Computed values

O-vacancy defect near the interface between SiO2 and Si(001), 5.3 Å into the amorphous SiO2 from interface 1
functional: HSE
remark: one site in one model; shallow levels aren't counted
stable charge state throughout the Si band gap: 0.00 e

Si4O5N2/Si(001), Si dangling bond (backed by three Si, a centre of the Pb family) with Sb in place of the Si near the interface, 0.9 Å into the Si from interface 1
functional: HISS
remark: one site in one model; shallow levels aren't counted
stable charge state throughout the Si band gap: 0.00 e